ordered W$_{0.75}$Mo$_{0.25}$O$_3$ (Pmmm) was studied in vdW-DF (remark: doubtful: the gap is so narrow that the bands may be inverted), where its hole effective mass m$_h$* harmonically averaged over directions equals 1.663 mₑ.
CaLiBi (P4/nmm) was studied in r²SCAN, where its ρ equals 5.346 g/cm^3, its mean NN distance equals 3.023 angstrom, its unit-cell edge length a equals 4.607 angstrom, its lattice parameter c equals 7.494 angstrom and its average distance from the Li site to its 12 nearest neighbors equals 3.181 angstrom.